First-principles data

[r2SCAN] CaIn5O8 (F-43m): superconducting temperature at other mu star (0.10) = 16 K, superconducting temperature at other mu star (0.16) = 11 K
[r2SCAN] Ba2O5Y2 (C2/m), 600 K: lattice thermal conductivity (a) = 2.5 W/(m K), lattice thermal conductivity (b) = 2.7 W/(m K), lattice thermal conductivity (c) = 2.0 W/(m K)
[r²SCAN + spin-orbit coupling] Na2W4O13 (C2/m): undoped carriers of each sign (900 K) = 1.3e+16 per cm³
[HSE06 + spin-orbit coupling] P2Se6Si (R3), free holes: highest power factor over relaxation time (300 K) = 29 ×10¹⁰ W/(m K² s), highest power factor over relaxation time (600 K) = 40 ×10¹⁰ W/(m K² s), highest power factor over relaxation time (900 K) = 48 ×10¹⁰ W/(m K² s)
[r²SCAN+U] MnO6PdTe (P-31c), 600 K: median speed (heat carriers along the best direction) = 2.6 km/s, median lifetime (heat carriers along the best direction) = 5.9 ps
[r²SCAN+rVV10] vacancy-ordered double perovskite Cl6PdRb2: rms displacement along one axis at 0 K (Rb) = 0.055 Å, rms displacement along one axis at 0 K (Pd) = 0.039 Å, rms displacement along one axis at 0 K (Cl) = 0.062 Å
[r²SCAN + spin-orbit coupling] CuIrS4Sn (Imma), free holes (remark: The undoped crystal's own electrons and holes change the coefficient by 10 μV/K or more up to 10¹⁹ per cm³ at 900 K, and the second set's often at heavier doping and lower temperature too. Those values hang on the gap, and on giving electrons and holes the same relaxation time. r2SCAN usually makes a gap too narrow. HSE06 gives these bands a gap of 1.54 eV): highest power factor over relaxation time (300 K) = 13 ×10¹⁰ W/(m K² s), highest power factor over relaxation time (600 K) = 22 ×10¹⁰ W/(m K² s), highest power factor over relaxation time (900 K) = 26 ×10¹⁰ W/(m K² s)
[r²SCAN + spin-orbit coupling] CsCl-type ITl, CB electrons (remark: The undoped crystal's own electrons and holes change the coefficient by 10 μV/K or more up to 10¹⁸ per cm³ at 900 K, and the second set's often at heavier doping and lower temperature too. Those values hang on the gap, and on giving electrons and holes the same relaxation time. r2SCAN usually makes a gap too narrow. HSE06 gives these bands a gap of 1.26 eV): highest power factor over relaxation time (300 K) = 2.1 ×10¹⁰ W/(m K² s), highest power factor over relaxation time (600 K) = 5.8 ×10¹⁰ W/(m K² s), highest power factor over relaxation time (900 K) = 11 ×10¹⁰ W/(m K² s)
[HSE06 + spin-orbit coupling] R-Nb2O5 (C2/m), free holes: Seebeck coefficient at 900 K (doping 1e+18 per cm³) = 823 μV/K, Seebeck coefficient at 900 K (doping 1e+19 per cm³) = 624 μV/K, Seebeck coefficient at 900 K (doping 1e+20 per cm³) = 427 μV/K, Seebeck coefficient at 900 K (doping 1e+21 per cm³) = 235 μV/K
[HSE06 + spin-orbit coupling] kilchoanite (Ca3O7Si2), CB electrons: Seebeck coefficient at 900 K (doping 1e+18 per cm³) = -546 μV/K, Seebeck coefficient at 900 K (doping 1e+19 per cm³) = -350 μV/K, Seebeck coefficient at 900 K (doping 1e+20 per cm³) = -164 μV/K
[r²SCAN+U] infinite-layer SrFeO2 (P4/mmm), at 600 K: lattice thermal conductivity = 3.7 W/(m K), isotopically pure lattice thermal conductivity = 3.7 W/(m K), lattice thermal conductivity in 100 nm grains = 3.1 W/(m K), lattice thermal diffusivity = 1.3 mm²/s, isochoric heat capacity = 2.86 MJ/(m³ K), heat capacity weighted anharmonic linewidth percent of frequency = 6.8
[r2SCAN] Mn2PtTi3 (P4/mmm): resistivity at 300 K (a) = 10 μΩ cm, resistivity at 300 K (c) = 17 μΩ cm
[r²SCAN+rVV10] BaAl2S4 (Cccm), at 600 K: cubic forces at classical thermal displacements percent of harmonic = 23, four phonon percent of heat carrying phonons scattering = 13, tunnelling percent of conductivity = 7
[r²SCAN+rVV10] BaGaSb (P3m1): highest phonon frequency = 174 cm-1, highest longitudinal phonon frequency at gamma = 174 cm-1, mean phonon frequency = 106 cm-1, Debye temperature of the mean phonon frequency = 203 K, widest phonon gap = 23 cm-1, zero point energy = 19.7 meV/atom
[r2SCAN] ordered In0.5Al0.5F3 (R-3), 600 K: median free path (heat carriers) = 13 nm, median speed (heat carriers) = 3.2 km/s, median lifetime (heat carriers) = 3.9 ps
[r²SCAN and r²SCAN+rVV10] Ga2Te3 (I41md): highest polar longitudinal frequency = 261 cm-1